Crystal	Symmetry	System	Functional	Result
PtPd2NiSi4	Pm	+2.4% biaxial strain in the (100) plane	DFT-PBE	D(E) averaged from about 0.2 eV below to about 0.2 eV above E_F 0.322 states/eV per atom; strain energy 13.99 meV per atom; average in-plane stress (σ_xx + σ_yy)/2 (tensile > 0) 6.056 GPa
WHfCAl	#160	-	optB86b-vdW	D(E) averaged from about 0.2 eV below to about 0.2 eV above E_F 0.456 states/eV per atom; ⟨v_F⟩ 3.919 10⁵ m/s